Crystal, Space group, Case, Theory, Result
ZnAlAsSe, "P3m1, No. 156", "temperature: 300, grain: 20", Boltzmann equation in the hybrid HSE06, "direction-averaged lattice thermal conductivity κ_lat at room temperature from the HSE06 phonon BTE 18.45 W/mK; HSE06-BTE phonon thermal conductivity at room temperature, minimised over all directions 16.93 W/mK; ratio of largest to smallest principal lattice thermal conductivity at room temperature from the phonon Boltzmann equation at the HSE06 level 1.13; mode-averaged relative phonon linewidth ⟨Γ/ω⟩ (HSE06 + BTE, 300 K) 0.71 %; relative coherence contribution to the lattice thermal conductivity at room temperature (BTE, HSE06) 0.22 %; isotropically averaged κ_ph for 20 nm grains at room temperature at the HSE06 level 4.22 W/mK"
Cd4BeS5, "I-4, No. 82", -, r²SCAN, average volume per atom 22.6 Å³/atom
ScHfTe3, "Imm2, No. 44", start: r²SCAN, G0W0@r²SCAN, τ_e at 2 eV (G₀W₀) 1.9 fs; electron inelastic mean free path λ at 2 eV in the G0W0 approximation 0.5 nm; G0W0 hole lifetime at 2 eV 12.0 fs; hot-hole inelastic mean free path λ_h at 2 eV from one-shot GW 4.1 nm; electron inelastic mean free path λ at 5 eV in the G0W0 approximation 1.0 nm
Pt5Hf4SnS20, "C2/m, No. 12", -, r²SCAN+rVV10, modulus of rigidity (G) 25 GPa; modulus of elasticity in tension 62 GPa
LiAgTe6, "P1, No. 1", -, r²SCAN+rVV10, bulk modulus B_0 26 GPa
FeAl2N3(100) slab, "I-4m2, No. 119", -, r²SCAN, γ_surf 2.23 J/m2
ScCd2, "P6222, No. 180", -, r²SCAN, "plasma frequency anisotropy ω_p,mid/ω_p,max along the principal axes 0.78; solar absorptance of a flat surface 38 %; luminous transmittance in daylight (10 nm film) 24 %; plasmonic FOM (−Re ε/Im ε) at 300 nm 0.25; reflectance at 300 nm 45 %; ΔR between polarizations at 300 nm 4 points"
LaSi3N5, "P212121, No. 19", -, r²SCAN, magnetic moment 0.00 μB/atom